First-principles data

a-InZnO (In:Zn = 5:1), O atom (bonded to 3 In and 1 Zn; 2.61 Å from the defect) at an O vacancy with one H 4.1 Å away (charge +1; as H on metal; the missing O was bonded to 4 In; the metals nearest to the vacant site are In at 2.2 Å, In at 2.3 Å, In at 2.5 Å, In at 2.7 Å and Zn at 2.9 Å) | r2SCAN (remark: such values missed their lab check; a learned potential made the glass) | quadrupole coupling C_Q of ¹⁷O -1.42 MHz | field-gradient asymmetry η 0.63
pristine (0001) surface of hexagonal La2O3, ordered monolayer of the amine C8H19N (R-NH2 → RNH2*, R = octyl), 2.99 molecules per nm², 2 per cell | rev-vdW-DF2 (remark: this kind of calculation missed its lab check; such changes were mostly too negative) | change in work function on coating (the step in the vacuum level, with no band bending) -1.15 eV